DFT results

DFT-r2SCAN run on Nb2N3 in Pnma, (100) surface finished: E_surf = 1.54 J m-2
r2SCAN, against HSE06's band edges run on MgZnBe2Te4 in Pc, point defect Sb_{Te} finished: acceptor transition level of the dopant relative to the valence-band maximum = 0.83 eV, ionisation energy of the defect's deepest level with respect to the closer band edge = 0.83 eV
r2SCAN+rVV10 run on Sr5Ta6O20 in Cm finished: mean atomic volume = 13.8 Å³ per atom
DFT-r2SCAN run on (31-3) Hf5O2N5 surface in C2/m finished: E_surf = 1.82 J m-2
rev-vdW-DF2 run on MgAl2Se4 in R-3m finished: density ρ = 3.85 g/cm³, decomposition energy ΔEd (compound minus competing phases) = 26 meV atom⁻¹
DFT-r2SCAN run on FeIrSi in Pnma, (100) surface finished: E_surf = 1.98 J m-2
DFT-r2SCAN run on half-Heusler TaFeSb in F-43m, elements: metals finished: formation energy E_f of the most favorable swap defect between two different elements = 3.10 eV
DFT-r2SCAN run on (111) Hf2TiGe2 surface in P4/mbm finished: E_surf = 1.97 J m-2
r2SCAN+rVV10 run on Be4TeSe3 in R3m finished: density ρ = 4.53 g/cm³, decomposition energy ΔEd (compound minus competing phases) = 36 meV atom⁻¹, E_coh = 4.06 eV/atom
DFT-r2SCAN run on (111) Co2ZnGa4Ge surface in P2 finished: r2SCAN molecular adsorption energy of H2 = -0.65 eV
r2SCAN with spin-orbit coupling run on BiAuO2 in Immm finished: E_inv (r2SCAN, negative for inverted bands) = 1.04 eV
RPBE run on Zr9N11 in P2/m, compare: mixture finished: V_RPBE = 14.46 Å³ per atom, RPBE formation energy = -1.372 eV/atom
r2SCAN+rVV10, without spin-orbit coupling, averaged at 300 K, over all directions run on Be3TeSe2 in Cmc21 finished: average hole effective mass = 0.72 mₑ
DFT-r2SCAN run on WMo2GeSi5 in Cmmm finished: formation energy from the elements = -0.34 eV/atom
r2SCAN+rVV10 run on HgVO3 in P-1 finished: bulk modulus B0 = 52 GPa
DFT-r2SCAN run on KNi5InN2 in P4/mmm finished: bulk modulus B0 = 81 GPa